First-principles data

Q: What does r²SCAN+rVV10 give for Nb8Pd (I4/mmm)?
A: The average DOS within approximately ±0.4 eV of the Fermi level is 0.867 states/eV per atom.

Q: What does HSE06 give for W_Mo in Ta5Mo (P-3m1) (1 in 6)?
A: The average DOS within approximately ±0.4 eV of the Fermi level is 0.860 states/eV per atom.

Q: What does r²SCAN+SOC give for ScZr2As (Cmcm)?
A: The average DOS within approximately ±0.4 eV of the Fermi level is 0.814 states/eV per atom.

Q: What does PBEsol give for ScFe4Ga4Al4 (I4/mmm)?
A: The average DOS within approximately ±0.4 eV of the Fermi level is 0.576 states/eV per atom, the spin polarisation near the Fermi level is -23.88 % and the maximum local spin moment is 1.417 Bohr magnetons.